[DFT (r2SCAN)] Y2CdTe [Cmcm], (010) face, slab: large: adsorption energy E_ads of Cl at the r2SCAN level = -1.67 eV
[DFT (r2SCAN)] Cu3O2(BO3) [P21/c], (10-1) face: adsorption energy E_ads of Cl at the r2SCAN level = -0.75 eV
[DFT (r2SCAN)] Mg4Rh3Zn [I4/mmm], slab: large: adsorption energy E_ads of Cl at the r2SCAN level = -1.92 eV, E_ads(Cl) − E_ads(OH) (r²SCAN) = -0.45 eV
[DFT (r2SCAN)] ScNi2As2 [P4/nmm], (001) face, slab: large: adsorption energy E_ads of Cl at the r2SCAN level = -1.30 eV